Calculated properties

When the (10-10) surface plane of NaLa12Ag3Ge4S28 [P3] is calculated with r2SCAN, the surface energy is 0.7 J/m².

We ran r2SCAN on the (110) surface plane of Pb2WO5 [C2/m] and found that its surface energy is 0.3 J/m².

We ran r2SCAN+rVV10 on PbHfO4 [I41/a] and found that its magnetization M is 0.0 μB per atom.

We ran r2SCAN+rVV10 on MgAl8 [I4/mmm] and found that its volumetric mass density is 2.69 g/cm^3, its energy above the lowest-energy combination of other phases is 22 meV per atom, its atomization energy per atom is 3.51 eV per atom and its electronic density of states at the Fermi level N(EF) is 0.35 per eV per atom.

We ran BEEF-vdW, on RPBE's structures on the (131) surface plane of ScWB3 [Cmcm] and found that its O adsorption energy (BEEF-vdW) is -2.58 eV.

We ran r2SCAN on SrMg3Ga2 [C2/m] and found that its lowest formation energy of an AB + BA antisite defect pair is 0.79 eV.

We ran r2SCAN on Sr2AgGe2 [C2/m] and found that its shear elastic modulus is 28 GPa and its Young's modulus E is 69 GPa.

When C16 Zr2Ni [I4/mcm] (compare: mixture) is calculated with PBEsol against the same mixture relaxed again, the formation energy with respect to competing phases (PBEsol) is -33 meV per atom.